α-quartz SiO2 (space group P3221), Zr on Si's site next to interstitial O, charge +2, spin 1, about C1 symmetry, nucleus: O with 1 O at 1.22 Å and 1 Si at 1.91 Å, 1.22 Å from the atom with the most spin by PBEsol on HSE06 geometries -> ¹⁷O isotropic hyperfine coupling constant -27.2 MHz, b(¹⁷O) in A∥ = a + 2b 30.9 MHz, C_Q(¹⁷O) -9.62 MHz, ∫(ρ↑ − ρ↓) dV over the atom's Voronoi cell 0.689 electrons